First-principles data

r2SCAN meta-GGA gives hexagonal Mg7In4 (space group P-6m2, #187) an ε2 at 3 eV excluding the intraband (Drude) term of 9.8 and an ε2 at 5 eV excluding the intraband (Drude) term of 1.5.
r2SCAN shifted to the HSE06 gap predicts that Ni2In-type CaH2 (space group P63/mmc) has an ordinary refractive index at 589 nm of 2.26 and a c-axis refractive index at 589 nm of 2.11.
r2SCAN meta-GGA predicts that tetragonal Zr5Fe4Zn (space group P4/mmm, #123) has an average volume per atom of 17 Å³ per atom.
r2SCAN+rVV10 gives Rb2PuZrSe4 (space group P2/m) an absolute local spin moment on Pu including SOC of 4.76 Bohr magnetons and an absolute local spin moment on Zr including SOC of 0.40 Bohr magnetons.
r2SCAN meta-GGA gives hexagonal CaAu6Zn4 (space group P-6m2, #187) an E_f of -0.4 eV per atom.
r2SCAN meta-GGA predicts that ZnAt2O6 (space group P21) has an average volume of zinc atoms by Bader partitioning of 8.8 Å3, an average volume of astatine atoms by Bader partitioning of 16.1 Å3 and an average volume of oxygen atoms by Bader partitioning of 14.4 Å3.
r2SCAN+U predicts that Cu6CoF12 (space group P-1) has an E_f of -1.8 eV per atom.
r2SCAN meta-GGA gives orthorhombic Ta2IrB2 (space group Immm, #71) a nearest-neighbour spacing d(B–B) of 1.82 Å, a minimum Ir–B interatomic distance of 2.23 Å and a minimum Ta–B interatomic distance of 2.43 Å.